DFT results

With r2SCAN, we obtain for GaZn3Sc4 in R-3m an absorption cross section per particle volume (C_abs/V) for a small sphere immersed in water, 400 to 700 nm of 15 μm²/μm³ and an absorption cross section per particle volume (C_abs/V) for a small sphere immersed in water, 700 to 1350 nm of 4.5 μm²/μm³. Calculations on In2La5Ge in Pbam with r2SCAN yield an absorption cross section per particle volume (C_abs/V) for a small sphere immersed in water, 400 to 700 nm of 17 μm²/μm³ and an absorption cross section per particle volume (C_abs/V) for a small sphere immersed in water, 700 to 1350 nm of 5.1 μm²/μm³. With r2SCAN, we obtain for Ga4Cu2Zr3 in C2/m an absorption cross section per particle volume (C_abs/V) for a small sphere immersed in water, 400 to 700 nm of 13 μm²/μm³ and an absorption cross section per particle volume (C_abs/V) for a small sphere immersed in water, 700 to 1350 nm of 6.0 μm²/μm³. Calculations on CoMo4Nb5 in P4/mmm with r2SCAN yield an absorption cross section per particle volume (C_abs/V) for a small sphere immersed in water, 400 to 700 nm of 11 μm²/μm³ and an absorption cross section per particle volume (C_abs/V) for a small sphere immersed in water, 700 to 1350 nm of 3.7 μm²/μm³. Calculations on Sr5In4Sn in P4/mmm with r2SCAN yield an absorption cross section per particle volume (C_abs/V) for a small sphere immersed in water, 400 to 700 nm of 30 μm²/μm³ and an absorption cross section per particle volume (C_abs/V) for a small sphere immersed in water, 700 to 1350 nm of 6.1 μm²/μm³. Calculations on Ta2FeNi9 in P4/mmm with r2SCAN yield an absorption cross section per particle volume (C_abs/V) for a small sphere immersed in water, 400 to 700 nm of 8.7 μm²/μm³ and an absorption cross section per particle volume (C_abs/V) for a small sphere immersed in water, 700 to 1350 nm of 2.2 μm²/μm³. Calculations on InAu2Ba in R-3m with r2SCAN yield an absorption cross section per particle volume (C_abs/V) for a small sphere immersed in water, 400 to 700 nm of 30 μm²/μm³ and an absorption cross section per particle volume (C_abs/V) for a small sphere immersed in water, 700 to 1350 nm of 4.9 μm²/μm³. Calculations on Y6S5 in C2/m with r2SCAN yield an absorption cross section per particle volume (C_abs/V) for a small sphere immersed in water, 400 to 700 nm of 46 μm²/μm³ and an absorption cross section per particle volume (C_abs/V) for a small sphere immersed in water, 700 to 1350 nm of 5.0 μm²/μm³. With r2SCAN, we obtain for MgTiPd14 in P4/mmm an absorption cross section per particle volume (C_abs/V) for a small sphere immersed in water, 400 to 700 nm of 14 μm²/μm³ and an absorption cross section per particle volume (C_abs/V) for a small sphere immersed in water, 700 to 1350 nm of 3.3 μm²/μm³. With r2SCAN, we obtain for ZnAu2Sc3 in P-3m1 an absorption cross section per particle volume (C_abs/V) for a small sphere immersed in water, 400 to 700 nm of 22 μm²/μm³ and an absorption cross section per particle volume (C_abs/V) for a small sphere immersed in water, 700 to 1350 nm of 10 μm²/μm³. Calculations on PdPtZnAl in F-43m with r2SCAN yield an absorption cross section per particle volume (C_abs/V) for a small sphere immersed in water, 400 to 700 nm of 37 μm²/μm³ and an absorption cross section per particle volume (C_abs/V) for a small sphere immersed in water, 700 to 1350 nm of 1.8 μm²/μm³. Calculations on La2Pd2GeBi in P-6m2 with r2SCAN yield an absorption cross section per particle volume (C_abs/V) for a small sphere immersed in water, 400 to 700 nm of 18 μm²/μm³ and an absorption cross section per particle volume (C_abs/V) for a small sphere immersed in water, 700 to 1350 nm of 5.8 μm²/μm³. Calculations on Rh9MoV2 in R3m with r2SCAN yield an absorption cross section per particle volume (C_abs/V) for a small sphere immersed in water, 400 to 700 nm of 5.2 μm²/μm³ and an absorption cross section per particle volume (C_abs/V) for a small sphere immersed in water, 700 to 1350 nm of 1.9 μm²/μm³. Calculations on Rh2NiSc in P4/mmm with r2SCAN yield an absorption cross section per particle volume (C_abs/V) for a small sphere immersed in water, 400 to 700 nm of 14 μm²/μm³ and an absorption cross section per particle volume (C_abs/V) for a small sphere immersed in water, 700 to 1350 nm of 3.4 μm²/μm³. Calculations on Mg3Cu4Al2 in C2/m with r2SCAN yield an absorption cross section per particle volume (C_abs/V) for a small sphere immersed in water, 400 to 700 nm of 13 μm²/μm³ and an absorption cross section per particle volume (C_abs/V) for a small sphere immersed in water, 700 to 1350 nm of 3.3 μm²/μm³. With r2SCAN, we obtain for Zn2CuPt in P4/mmm an absorption cross section per particle volume (C_abs/V) for a small sphere immersed in water, 400 to 700 nm of 25 μm²/μm³ and an absorption cross section per particle volume (C_abs/V) for a small sphere immersed in water, 700 to 1350 nm of 2.2 μm²/μm³. With r2SCAN, we obtain for Pd8BaP4 in I4/m an absorption cross section per particle volume (C_abs/V) for a small sphere immersed in water, 400 to 700 nm of 26 μm²/μm³ and an absorption cross section per particle volume (C_abs/V) for a small sphere immersed in water, 700 to 1350 nm of 5.2 μm²/μm³. Calculations on AlZr4Ge in P4/mcc with r2SCAN yield an absorption cross section per particle volume (C_abs/V) for a small sphere immersed in water, 400 to 700 nm of 17 μm²/μm³ and an absorption cross section per particle volume (C_abs/V) for a small sphere immersed in water, 700 to 1350 nm of 5.9 μm²/μm³. With r2SCAN, we obtain for InMg3Ba2Ge4 in P-4m2 an absorption cross section per particle volume (C_abs/V) for a small sphere immersed in water, 400 to 700 nm of 10 μm²/μm³ and an absorption cross section per particle volume (C_abs/V) for a small sphere immersed in water, 700 to 1350 nm of 7.7 μm²/μm³. Calculations on ScZrNiCu in Amm2 with r2SCAN yield an absorption cross section per particle volume (C_abs/V) for a small sphere immersed in water, 400 to 700 nm of 18 μm²/μm³ and an absorption cross section per particle volume (C_abs/V) for a small sphere immersed in water, 700 to 1350 nm of 5.3 μm²/μm³. Calculations on Pt6Ba2BSb in R-3m with r2SCAN yield an absorption cross section per particle volume (C_abs/V) for a small sphere immersed in water, 400 to 700 nm of 21 μm²/μm³ and an absorption cross section per particle volume (C_abs/V) for a small sphere immersed in water, 700 to 1350 nm of 5.3 μm²/μm³. With r2SCAN, we obtain for Ga3Cu4MgSr2 in P-4m2 an absorption cross section per particle volume (C_abs/V) for a small sphere immersed in water, 400 to 700 nm of 31 μm²/μm³ and an absorption cross section per particle volume (C_abs/V) for a small sphere immersed in water, 700 to 1350 nm of 4.3 μm²/μm³. Calculations on NbAl in Cmmm with r2SCAN yield an absorption cross section per particle volume (C_abs/V) for a small sphere immersed in water, 400 to 700 nm of 15 μm²/μm³ and an absorption cross section per particle volume (C_abs/V) for a small sphere immersed in water, 700 to 1350 nm of 5.5 μm²/μm³. Calculations on PtCa2SrBa in P4/mmm with r2SCAN yield an absorption cross section per particle volume (C_abs/V) for a small sphere immersed in water, 400 to 700 nm of 44 μm²/μm³ and an absorption cross section per particle volume (C_abs/V) for a small sphere immersed in water, 700 to 1350 nm of 7.6 μm²/μm³. Calculations on Sr2Rh4Ge3Sb in P-4m2 with r2SCAN yield an absorption cross section per particle volume (C_abs/V) for a small sphere immersed in water, 400 to 700 nm of 25 μm²/μm³ and an absorption cross section per particle volume (C_abs/V) for a small sphere immersed in water, 700 to 1350 nm of 5.4 μm²/μm³. Calculations on AuIr2Mg4 in I4/mmm with r2SCAN yield an absorption cross section per particle volume (C_abs/V) for a small sphere immersed in water, 400 to 700 nm of 18 μm²/μm³ and an absorption cross section per particle volume (C_abs/V) for a small sphere immersed in water, 700 to 1350 nm of 5.8 μm²/μm³. Calculations on GaAgCa2 in Fm-3m with r2SCAN yield an absorption cross section per particle volume (C_abs/V) for a small sphere immersed in water, 400 to 700 nm of 31 μm²/μm³ and an absorption cross section per particle volume (C_abs/V) for a small sphere immersed in water, 700 to 1350 nm of 7.9 μm²/μm³. Calculations on Ir2NiGe3 in R-3c with r2SCAN yield an absorption cross section per particle volume (C_abs/V) for a small sphere immersed in water, 400 to 700 nm of 18 μm²/μm³ and an absorption cross section per particle volume (C_abs/V) for a small sphere immersed in water, 700 to 1350 nm of 5.8 μm²/μm³. With r²SCAN+rVV10, we obtain for ordered Sr0.5Ca0.5MgBi2 in I4mm an absorption cross section per particle volume (C_abs/V) for a small sphere immersed in water, 400 to 700 nm of 8.3 μm²/μm³ and an absorption cross section per particle volume (C_abs/V) for a small sphere immersed in water, 700 to 1350 nm of 13 μm²/μm³. Calculations on RuSr3C4 in C2/m with r2SCAN yield an absorption cross section per particle volume (C_abs/V) for a small sphere immersed in water, 400 to 700 nm of 20 μm²/μm³ and an absorption cross section per particle volume (C_abs/V) for a small sphere immersed in water, 700 to 1350 nm of 7.0 μm²/μm³. With r2SCAN, we obtain for Ga4Pd5La2 in Fmmm an absorption cross section per particle volume (C_abs/V) for a small sphere immersed in water, 400 to 700 nm of 23 μm²/μm³ and an absorption cross section per particle volume (C_abs/V) for a small sphere immersed in water, 700 to 1350 nm of 5.7 μm²/μm³. Calculations on Hf2Ni6Al in P-3m1 with r2SCAN yield an absorption cross section per particle volume (C_abs/V) for a small sphere immersed in water, 400 to 700 nm of 15 μm²/μm³ and an absorption cross section per particle volume (C_abs/V) for a small sphere immersed in water, 700 to 1350 nm of 4.2 μm²/μm³.